Calculated properties

Q: What does r²SCAN on HSE06 geometries give for N on O's site next to Nb on Zr's site in monoclinic ZrO2 (P21/c) (charge +1, spin 1/2, on the O site with 3 Zr at a mean 2.09 Å, about C1 symmetry, nucleus: Nb with 6 O at 1.91 to 2.23 Å and 1 N at 2.02 Å, part of the defect, 2.02 Å from the atom with the most spin) (remark: transition-metal guests' couplings missed their lab check; this charge is never the stable one; in a test radical the isotropic part was over 25% off the all-electron value)?
A: The A_iso(⁹³Nb) is -50.3 MHz and the axial part (A∥ − A_iso)/2 of the niobium-93 hyperfine tensor is -2.72 MHz.